We ran r²SCAN0 on Na substituting for Ge in GeS2 in I-42d (1 in 10) and found that its calculated widest gap near the Fermi level is 2.698 eV, its calculated gap between filled and empty levels is 2.698 eV, its net spin moment of the cell is 1 μB and its largest spin moment on one atom is 0.356 μB. When undoped GeS2 (phase not stated) is measured, the band gap is 3.4 eV. When a Li_Ag center in Ag-Al compound AgAl₇ in Fm3̄m (1 in 4) is calculated with HSE06 hybrid DFT, the density of states within about 0.4 eV of the Fermi level is 0.313 states/eV per atom. When MgZn2Te3 in Cc is calculated with HSE06 hybrid DFT, the volume is 30.6 Å³ per atom. We ran HSE06+D3 on a sheet of ZrSn2S2Se4 in Cm (2 layers) (remark: doubtful) and found that its electron affinity is 5.53 eV. We ran PET-OMat-S (machine-learned potential) on RbCrI₃ (rubidium chromium iodide) in C2/m and found that its formation energy is -0.89 eV per atom. We ran HSEsol on a (001)-oriented slab of MnO₂ (manganese oxide) (about 10 Å thick, with Se for the outermost O) (remark: doubtful: this k-mesh is coarse for a metal) and found that its work function is 5.77 eV. When the (101) surface of VSn2 in I4/mcm (10.3 Å film) is calculated with r2SCAN meta-GGA, the work function is 4.37 eV. We ran r2SCAN meta-GGA on a neutral Rb vacancy (8-fold site) in Rb3PtO4 in I4/mmm (32-atom cell) and found that its mean outward shift of the defect site's first shell of neighbours is 0.157 Å and its largest shift of a host atom is 0.226 Å. We ran r²SCAN+SOC on a W_Ti center in Ti₆N (titanium nitride) in C2/m (1 in 24) (remark: doubtful: it includes the strain energy of another functional's geometry) and found that its substitution energy is 0.82 eV. When a Sr_K center in perovskite FeKF₃ (1 in 8) is calculated with WC, the density of states within about 0.4 eV of the Fermi level is 0.650 states/eV per atom, the spin polarisation near the Fermi level is -99.98 %, the net spin moment of the cell is 31 μB and the largest spin moment on one atom is 3.554 μB. When a Zn_Ga center in Sr-Au-Ga compound Sr₂Au₃Ga in Pmm2 (1 in 4) is calculated with HSE06 hybrid DFT, the density of states within about 0.4 eV of the Fermi level is 0.452 states/eV per atom. When an Al_Zn center in ZnRb₂GeSe₄ in I4̄2m (1 in 4) is calculated with r2SCAN meta-GGA, the lattice constant a is 8.298 Å, the lattice constant c is 6.628 Å, the mean distance from the doped site to its 4 nearest neighbours is 2.427 Å and the change in volume per atom is 0.193 %. We ran DFT (PBEsol) on the Ru-Co-Au compound Ru₄CoAu₄ in I4/mmm and found that its density is 15.66 g/cm³, its mean distance to the nearest neighbour is 2.637 Å, its lattice constant a is 8.350 Å, its lattice constant c is 3.806 Å, its mean distance from Au to its 12 nearest neighbours is 2.775 Å and its mean distance from Co to its 12 nearest neighbours is 2.782 Å. When a P_O center (site 1 of 3) in theta-Al₂O₃ (1 in 36) is calculated with r2SCAN meta-GGA (remark: doubtful: the cell isn't fully relaxed), the calculated widest gap near the Fermi level is 2.904 eV and the calculated gap between filled and empty levels is 0.885 eV. In the lab, undoped Al2O3 (θ, C2/m) shows a band gap of 7.4 eV. We ran r²SCAN+D3(BJ) on a neutral Ta interstitial in HfTa2SnSe8 in P2/m (36-atom cell, from the pure elements) and found that its formation energy is -0.05 eV. We ran OFR2 on the Mg-Rh compound Mg₂Rh in P6̄2m (remark: doubtful: it includes the strain energy of another functional's geometry) and found that its formation energy is -0.33 eV per atom. When a Vac_Cd⁰ center (next to 4 S) in ordered Cd₀.₅Zn₀.₅S₀.₇₅Te₀.₂₅ in Pm (32-atom cell, from the pure elements) is calculated with DFT-LDA (remark: doubtful: it includes the strain energy of another functional's geometry), the formation energy is 3.52 eV. When a (101̄0) slab of Mg-Au-Bi compound Mg₆AuBi₂ in P6̄2m (13.2 Å film) is calculated with HSE06 hybrid DFT (remark: doubtful: it includes the strain energy of another functional's geometry), the surface energy is 0.44 J/m². When the (010) surface of BaCuCrTe3 in P21/m (4.2 Å film) is calculated with optB88-vdW, the largest spin moment on one atom is 3.453 μB. When an Au_Pd center (next to 7 Mg, 6 Pd and 1 Sn) in Mg-Pd-Sn compound Mg₅Pd₆Sn in P2/m (1 in 12) is calculated with DFT (PBEsol), the density of states within about 0.4 eV of the Fermi level is 0.372 states/eV per atom. When a (101̄0) slab of Mn-Ni compound MnNi₅ in P6̄2m (7.4 Å film) is calculated with DFT (PBEsol), the magnetic moment is 1.10 μB per atom. We ran r2SCAN meta-GGA on a Vac_O⁰ center (site 2 of 3) in SrIrCuO₅ (strontium iridium copper oxide) in C2/c (32-atom cell) and found that its mean outward shift of the defect site's first shell of neighbours is 0.227 Å and its largest shift of a host atom is 0.342 Å. When ordered Zr₂Ga₀.₅Al₀.₅ in P4/mcc is calculated with r²SCAN+SOC, the density of states within about 0.4 eV of the Fermi level is 1.056 states/eV per atom. We ran HISS on a (110) slab of Fe-Rh-Al compound FeRh₂Al₃ in P4/mmm (6.2 Å film) (remark: doubtful: it includes the strain energy of another functional's geometry) and found that its surface energy is 1.61 J/m². When a Vac_P⁰ center (site 3 of 3) in Al₂B₂P₃Sb in R3m (32-atom cell) is calculated with TM, the net spin moment of the cell is 1 μB and the largest spin moment on one atom is 0.291 μB. We ran HSE06 hybrid DFT on Au2CuSn3 in C2/m and found that its density of states within about 0.4 eV of the Fermi level is 0.316 states/eV per atom. When ordered MgS₀.₅Te₀.₅(112̄0) in R3m (10.6 Å film) is calculated with PBEsol+SOC (remark: doubtful: it includes the strain energy of another functional's geometry), the surface energy is 0.36 J/m². When the (001) surface of CoAsTe in P213 (11.8 Å film) is calculated with r²SCAN+rVV10, the surface energy is 1.12 J/m². We ran r2SCAN meta-GGA on a Vac_Mg⁰ center in MgHf₃N₄ (magnesium hafnium nitride) in Pm3̄m (32-atom cell) and found that its mean outward shift of the defect site's first shell of neighbours is 0.093 Å and its largest shift of a host atom is 0.093 Å. When a neutral Au vacancy (site 1 of 4) in Au4In3Sb3 in P3m1 (30-atom cell, from the pure elements) is calculated with HSE06 hybrid DFT (remark: doubtful: it includes the strain energy of another functional's geometry), the formation energy is 0.62 eV. When AgC₂N₂H₄S in P1̄ is calculated with SCAN, the calculated widest gap near the Fermi level is 3.163 eV and the calculated gap between filled and empty levels is 3.163 eV. When a Vac_Al⁰ center (next to 6 Al, 2 Mo, 2 Ni and 2 Ti) in Ti-Mo-Ni-Al compound TiMoNi₂Al₄ in Pmm2 (32-atom cell) is calculated with SG4, the density of states within about 0.4 eV of the Fermi level is 0.697 states/eV per atom.